First-principles data

Calculations on an O vacancy with 2 N in place of 2 O beside it near the interface of orthorhombic Hf0.5Zr0.5O2(100) on amorphous SiO2 (offset 0.3 Å from interface no. 1 toward the interior of the orthorhombic Hf₀.₅Zr₀.₅O₂) with r2SCAN meta-GGA (remark: one site in one model; a metastable level in HSE06; includes a wider rearrangement of the stack; the same calculation in HSE06 missed its lab check) yield an E(+3/+2) − E_v, orthorhombic Hf₀.₅Zr₀.₅O₂ of 1.17 eV.
Calculations on Re on Cd's site in zinc-blende CdTe (space group F-43m) (charge +1) with r2SCAN meta-GGA yield a mean QTAIM charge q(Te) of 4 atoms 2.6 Å from the centre of the defect of -0.44 e and a mean QTAIM charge q(Cd) of 11 atoms 4.6 Å from the centre of the defect of 0.58 e.
With r2SCAN meta-GGA, we obtain for Si_N–Al_Si in beta-Si₃N₄ (3-fold Si-coordinated N site, mean distance 1.73 Å, total magnetic moment 1 μB for q = +1 and 0 μB for q = 0) (remark: one charge is never the lowest (negative U); the pair isn't bound at some charges; this method missed its lab check) a (0/+) thermodynamic transition level above the valence band edge of 1.22 eV and a (0/+) thermodynamic transition level below the conduction band edge of 3.77 eV.
With r2SCAN meta-GGA, we obtain for Ti on Ga's site in Ga3AlP4 (space group P-43m) (an ordered alloy) a distance between Ti and its nearest neighbor P in the +1 charge state of 2.40 Å, a distance of the Ti atom from the lattice site, charge +1 of 0.02 Å, a distance between Ti and its nearest neighbor P in the 0 charge state of 2.43 Å, a distance of the Ti atom from the lattice site, charge 0 of 0.02 Å, a distance between Ti and its nearest neighbor P in the -1 charge state of 2.45 Å and a distance of the Ti atom from the lattice site, charge -1 of 0.01 Å.
Calculations on Al(CH₃) adlayer on the Al/Ru-terminated RuAl(110) surface (1.01 nm² of surface per periodic cell) with rev-vdW-DF2 (remark: not checked against measurements; lies above a mixture of thinner and denser layers in rev-vdW-DF2) yield an average formation energy per adsorbate with respect to solid Al, CH₄ gas and H₂ gas, 2.0 adsorbates/nm² of -1.11 eV, an average formation energy per adsorbate with respect to solid Al, CH₄ gas and H₂ gas, 3.9 adsorbates/nm² of -1.18 eV and an average formation energy per adsorbate with respect to solid Al, CH₄ gas and H₂ gas, 5.9 adsorbates/nm² of -1.24 eV.
Calculations on an O atom (bonded to 1 In and 2 Ga; 2.48 Å from the defect) at interstitial H (charge -1; as a hydroxyl; nearest metals Ga at 2.3 Å, Ga at 2.5 Å, Ga at 2.6 Å, Ga at 2.7 Å and Ga at 2.7 Å) in amorphous indium gallium oxide with an atomic In:Ga ratio of 1:5 with LAK on r²SCAN geometries (remark: such values missed their lab check; a learned potential made the glass; metals trap two of the electrons, and in HSE06 such forms are almost never as stable as charge +1; includes a lasting rearrangement of the glass) yield a ¹⁷O quadrupolar coupling constant C_Q of 5.43 MHz.
Calculations on an N atom (in C8H24N4Ta; bonded to 2 C and Ta) of the adsorbed product of the step O-H* + Ta(NMe2)5 → O-Ta(NMe2)4* + HNMe2 on hydroxylated bixbyite In2O3(111), with 3.4 bridging OH per nm² (coverage 0.56 per nm²) with r²SCAN ΔSCF on r²SCAN+rVV10 geometries (remark: not checked against measurements; the product may have lower forms) yield a ΔBE(N 1s) referenced to N with 2 C neighbors and one Ta neighbor in gaseous Ta(NMe2)5, 5-atom average of 0.17 eV, an initial-state N 1s binding energy shift vs. N bonded to 2 C and Ta in gas-phase Ta(NMe2)5, mean of 5 such atoms of 0.93 eV and a ΔE_FS, final-state part of the N 1s CLS referenced to N bound to 2 C and Ta in gaseous Ta(N(CH3)2)5, mean of 5 such atoms of -0.76 eV.
With RPBE//r²SCAN+rVV10, we obtain for the ligand transfer F* + B(NMe2)3 → NMe2* + BF(NMe2)2, which hands NMe2 to a top Li atom (originally bonded to 5 F) on (100)-oriented LiF surface (simulation cell with a 1.18 nm² cross-section parallel to the surface) (remark: not checked against measurements; a surface atom is also pulled from its site) a reaction energy from the separated reactants to the adsorbed products, before desorption of 3.06 eV.